crystal & space group & system & method & result \\
\hline
BaKMo6Te6 & P-6 & - & r2SCAN & Debye temperature ΘD from the average sound velocity 213.4 K \\
PdPt4Rh3 & C2/m & substitutional Ag impurity at the Rh site (next to 8 Pt and 4 Rh), site fraction 1/12 & r2SCAN+D3(BJ) & density of states N(E) averaged over approximately EF ± 0.4 eV 1.455 states/eV per atom \\